{"compound": "La₂NbO₅ (lanthanum niobium oxide)", "space_group": "I4/m", "system": "neutral vacant oxygen site (next to 1 Nb), 32 atoms/cell", "method": "HSE", "remark": "doubtful: the moment doesn't fit the electron count, so bands are partly filled on this k-mesh", "calculated widest band gap in the vicinity of the Fermi level [eV]": 1.140, "calculated gap between the highest occupied and lowest unoccupied levels [eV]": 0.000, "total spin magnetic moment of the cell [μ_B]": 1, "largest atomic spin magnetic moment [μ_B]": 0.374}
{"compound": "Pb₂Bi₂S₅ (lead bismuth sulfide)", "space_group": "P-3m1", "method": "LAK", "electron effective mass [m_0]": 0.30}
{"compound": "CsRbK4Br6", "space_group": "C2/m", "method": "DFT-LDA", "directionally averaged hole effective mass (harmonic mean) [m_0]": 1.303, "mixing enthalpy with respect to P-3m1 CsK₂Br₃ and P-3m1 RbK₂Br₃ [meV/atom]": 1.648}
{"compound": "Ir-Co-Ni compound IrCo₇Ni₂", "space_group": "C2/m", "method": "GGA-PBEsol", "DOS near E_F (about ±0.2 eV) [states/eV per atom]": 1.203, "spin polarisation near the Fermi level [%]": -56.48, "largest atomic spin magnetic moment [μ_B]": 1.773}
{"compound": "VHfS₂Te₂", "system": "2D sheet", "method": "r2SCAN+rVV10", "DOS near E_F (about ±0.4 eV) [states/eV per atom]": 0.418, "spin polarisation near the Fermi level [%]": 70.20, "largest atomic spin magnetic moment [μ_B]": 1.534}
{"compound": "HfMoN (hafnium molybdenum nitride)", "space_group": "P4/nmm", "system": "carbon substitutional on nitrogen, substituted fraction x = 1/8", "method": "GGA-PBEsol", "energy of substitution [eV]": 1.9}
{"compound": "MgPtAl5", "space_group": "P4/mmm", "system": "Pb substituting for Al (11-fold site), 1 in 20", "method": "BEEF-vdW", "DOS near E_F (about ±0.4 eV) [states/eV per atom]": 0.340}
{"compound": "SrCaZn₂Si₂ (strontium calcium zinc silicide)", "space_group": "P-3m1", "method": "GGA-PBEsol", "average volume per atom [Å³/atom]": 22}
{"compound": "BaCaMnTe3", "space_group": "Cmcm", "system": "Sb substituting for Te (6-fold site), 1 in 18", "method": "GGA-PBEsol", "remark": "not the ground state", "energy of substitution [eV]": 1.4}
{"compound": "Co-Pd compound CoPd", "system": "(0001)-oriented film, ~8 Å thick ({111} of the parent cubic lattice), outermost Pd replaced by Pt", "method": "PBEsol+DMFT", "largest long-lived d-shell local moment in the paramagnetic state [μ_B]": 1.286, "largest instantaneous d-shell moment m_inst [μ_B]": 1.818, "quasiparticle mass renormalization": 2.805}
{"compound": "PdAgF₄ (palladium silver fluoride)", "space_group": "P2₁/c", "system": "(001) face, 5.6-Å-thick slab", "method": "r2SCAN+SOC", "remark": "doubtful: it includes the strain energy of another functional's geometry", "specific surface energy [J/m²]": 0.4}
{"compound": "Ni-Cu-Al compound Ni₂CuAl₅", "space_group": "R3m", "method": "HSE", "DOS near E_F (about ±0.4 eV) [states/eV per atom]": 0.308}
{"compound": "Au3Cu7Ga4", "space_group": "P-1", "method": "HSE", "DOS near E_F (about ±0.4 eV) [states/eV per atom]": 0.238}
{"compound": "SrScP (strontium scandium phosphide)", "space_group": "P4/nmm", "method": "r²SCAN", "DOS near E_F (about ±0.2 eV) [states/eV per atom]": 0.708}
{"compound": "TlTaF₆ (thallium tantalum fluoride)", "space_group": "R-3m", "system": "(11-20) face, 7.8-Å-thick slab", "method": "r²SCAN", "CBM depth below vacuum [eV]": 3.4}
{"compound": "Cu₅Ge (copper germanide)", "space_group": "R32", "system": "arsenic substitutional on germanium, substituted fraction x = 1/4", "method": "GGA-PBEsol", "DOS near E_F (about ±0.4 eV) [states/eV per atom]": 0.299}